DFT results

crystal; space group; method; V/N [Å^3/atom]
MgSiN2; R-3m; PET-OMat-S (machine-learned potential); 8.6